Simulation summary

Crystal	Space group	Method	Bulk modulus [GPa]
TaRuO4	I41md	MACE-MPA-0 (machine-learned potential)	239